* BeCa2N2 (space group No. 139): revTPSS theoretical band gap 0.9 eV
* ScSnSbTe4 (space group R3m): r²SCAN+rVV10 theoretical band gap 0.5 eV